Calculated properties

Crystal	Symmetry	Case	Functional	Remark	Result	observed
NiSi2(111)/B(10-11) Schottky contact	-	-	r2SCAN+rVV10 with HSE06 band edges	this method failed a lab check: a barrier's change between two metals on one substrate	electron barrier 1.66 eV; hole barrier 0.397 eV	-
PrPt2(111)/BaMg2Sb2(10-11) Schottky contact, coincidence cell 2	-	-	r2SCAN+rVV10 with HSE06 band edges	this method failed a lab check: a barrier's change between two metals on one substrate; 4f levels left out	electron barrier 0.285 eV; hole barrier 0.881 eV	-
CuGaS2(110) on a LiCl(100) substrate	-	-	r2SCAN+rVV10	-	work of separation 0.315 J/m²; shortest distance across 2.39 Å; interface dipole 0.879 eV	-
amorphous MgTiO3 on 4H-SiC	-	-	r2SCAN with hybrid band edges	a learned potential made the glass; this method failed a lab check: barrier for electrons	electron barrier -0.497 eV	-
Cr(110)/TaC(110) stack	-	-	r2SCAN+rVV10	-	work of separation 4.60 J/m²; work of adhesion (at most twice the metal's surface energy) 4.60 J/m²; contact angle 62.1 degrees; spacing 1.80 Å	-
tetragonal CoNi2Be3	P4/mmm	-	r²SCAN	-	energy of formation -0.4 eV/atom	-
Fm-3m BaTe(100) on Fm-3m HoN(100)	-	-	r2SCAN+rVV10 with HSE06 band edges	4f levels left out	valence offset (film less substrate) -0.348 eV; conduction offset (film less substrate) 0.866 eV	-
Fm-3m LaSe(100) on P63/mmc WB2(0001), fit 2	-	-	r2SCAN+rVV10	-	work of separation 2.40 J/m²; shortest distance across 2.67 Å; contact potential -4.17 eV	-
MgO(100) on an AlNbO4(001) substrate	-	-	r2SCAN+rVV10	-	work of separation 1.28 J/m²; shortest distance across 1.96 Å; interface dipole -1.67 eV	-
LiOH(001) on a ZrOS(100) substrate	-	-	r2SCAN+rVV10	-	work of separation 1.20 J/m²; shortest distance across 1.98 Å; interface dipole -2.49 eV	-
MoN(10-11) on a Ta(110) substrate	-	-	r2SCAN+rVV10	-	work of separation 4.91 J/m²; shortest distance across 1.98 Å; contact potential -1.01 eV	-
film of CaTiO3(001) on La2Si2O7(011)	-	-	r2SCAN+rVV10 with HSE06 band edges	-	valence offset (film less substrate) -0.313 eV; conduction offset (film less substrate) -3.34 eV	-
ZnSnAs2(101) on a Te(10-10) substrate	-	-	r2SCAN+rVV10	-	work of separation 0.470 J/m²; shortest distance across 2.57 Å; interface dipole 0.527 eV	-
Ir(111)/MgO2H2(0001) Schottky contact	-	-	r2SCAN+rVV10 with HSE06 band edges	this method failed a lab check: a barrier's change between two metals on one substrate	electron barrier 5.44 eV; hole barrier 1.10 eV	-
I41/a CaMoO4(001) on Fd-3m MgIn2S4(100)	-	-	r2SCAN+rVV10	-	work of separation 0.674 J/m²; shortest distance across 2.14 Å; interface dipole -2.74 eV	-
Hf(0001) on a TaAs2(20-1) substrate	-	-	r2SCAN+rVV10	-	work of separation 4.08 J/m²; shortest distance across 2.59 Å; contact potential -0.539 eV	-
Fm-3m Pt(110) on Fd-3m Si(110), fit 4	-	-	r2SCAN+rVV10 with HSE06 band edges	this method failed a lab check: a barrier's change between two metals on one substrate	electron barrier 0.556 eV; hole barrier 0.560 eV	Pt on Si: Schottky barrier for electrons = 0.9 eV (298 K, n-type, before silicide formation), Schottky barrier for holes = 0.25 eV (p-type; thin platinum silicide layer forms at interface)
Fm-3m NaCl(100) on Cmme Pb2OClF(010)	-	-	r2SCAN+rVV10	-	work of separation 0.274 J/m²; shortest distance across 2.67 Å; interface dipole -0.357 eV	-
ZrGe2(010) on a TiO2(112) (I4_1/amd) substrate	-	-	r2SCAN+rVV10	this method failed a lab check: work of separation	work of separation 1.93 J/m²	-
film of KF(100) on AgAlS2(101)	-	-	r2SCAN+rVV10 with HSE06 band edges	-	valence offset (film less substrate) -2.03 eV; conduction offset (film less substrate) 3.18 eV	-
tetragonal LaRuGeF	P4/nmm	-	r²SCAN	-	density 7.58 g/cm³; energy above competing phases 28 meV/atom; cohesive energy 5.71 eV/atom; states at Fermi level 0.28 per eV per atom	-
TiTe2(0001) on a NiSi(011) substrate	-	-	r2SCAN+rVV10	-	work of separation 0.830 J/m²; shortest distance across 2.58 Å; contact potential 0.240 eV	-
TiV4WB2	Amm2	partner: MgO(001), face: (0 0 1)	r²SCAN	-	work of adhesion to MgO(001) by r2SCAN 2.18 J/m²; wetting ratio with MgO(001) by r2SCAN 0.47	-
ZrB2(0001) on a monoclinic ZrO2(110) substrate, coincidence cell 2	-	-	r2SCAN+rVV10	-	shortest distance across 2.14 Å; interface dipole 2.36 eV	-
Cu(111) on a PrHg(110) substrate	-	-	r2SCAN+rVV10	-	work of separation 2.46 J/m²; shortest distance across 2.62 Å; contact potential 1.50 eV	-
Fm-3m NaCl(110) on C2/c BiO2(100)	-	-	r2SCAN+rVV10 with HSE06 band edges	-	valence offset (film less substrate) 0.620 eV; conduction offset (film less substrate) 5.00 eV	-
junction between ZnO and Mg0.25Cd0.1875Zn0.5625O on a (10−10) Cd0.25Zn0.75O substrate	-	-	HSE06 + spin-orbit coupling	-	electron barrier from the first layer into the second 0.0386 eV; calculated first layer's gap 2.32 eV; calculated second layer's gap 2.50 eV	-
Ru(0001) on a Li2S(111) substrate	-	-	r2SCAN+rVV10	-	shortest distance across 2.54 Å; interface dipole 2.83 eV	-
body-centered cubic W(110) on a 4H SiC(10-10) substrate	-	-	r2SCAN+rVV10	this method failed a lab check: work of separation	work of separation 4.01 J/m²	-
film of PbTe(100) on Rb2CaH4(001)	-	-	r2SCAN+rVV10 with HSE06 band edges	-	valence offset (film less substrate) 1.84 eV; conduction offset (film less substrate) -2.20 eV	-
Tl2SrO4	Pnma	-	r²SCAN	-	energy of formation -1.5 eV/atom	-
hexagonal NbN(10-10) on an A15 W(110) substrate	-	-	r2SCAN+rVV10	-	work of separation 3.94 J/m²; shortest distance across 1.95 Å; contact potential 0.686 eV	-